{"compound": "(2×1)-reconstructed Ge(100) surface with each dimer atom capped by a single H", "system": "etch step (*Ge)2GeI2 + HI(g) → (*Ge)GeI3 + *GeH (HI breaking the Ge-Ge back bond; once the site has reacted with 1 HI), 1.28 nm² surface cell", "method": "r2SCAN+rVV10", "bond length d_Ge–I in the product for the bond formed in the reaction [Å]": 2.58, "bond length d_Ge–H in the product for the bond formed in the reaction [Å]": 1.54}